Calculated properties

[PBEsol ΔSCF on r²SCAN+rVV10 geometries] dimerized Si(100) (2×1) fully covered by OH/H pairs, one per dimer, with the OH groups in line along one side of the row, N atom (in a molecule with no bond to the surface; bonded to H and 2 C) of intact adsorbed imidazole, coverage 0.85 per nm² (remark: not checked against measurements; the surface is metastable, as it has a lower form): core-level N 1s binding-energy shift (relative to N bonded to H and 2 C in gaseous imidazole) = -0.62 eV
[ωB97X-D3(BJ)] transition state (TS) of CuI + N2O → CuOI + N2, a gas-phase oxygen transfer, triplet path, step 2 of 2: distance between the N and O atoms whose bond is broken in the reaction = 1.55 Å, N-O Mayer bond order (bond broken by the reaction) = 0.72, Cu-O internuclear distance for the bond formed in going from reactants to products = 1.84 Å, Cu-O MBO (bond formed on reaction) = 0.78
[binary-encounter-Bethe (BEB) theory on G0W0 levels//ωB97X-D3(BJ)] gaseous GeF3(NH2), name: aminotrifluorogermane (remark: not checked against measurements): peak position of the electron-impact ionization cross section = 102 eV
[r²SCAN-D4/SMD//B3LYP-D4] cleavage of the Ge–Ge bond in the Ge cluster model Ge(GeH3)(OH)2-GeH3 by aqueous OH⁻, 1 further explicit water, etchant at 1 mol/L, associative path (remark: this method missed its lab check; with so few waters the barrier may be far off; ωB97M-V's barriers for Ge and SiGe are far above those from measured etch rates): effective activation Gibbs energy at 25 °C (maximum rise above the lowest preceding minimum, reactants included) = 50.6 kJ/mol, log₁₀(k_TST/s⁻¹) per bond (25 °C, [etchant] = 1 M) = 3.9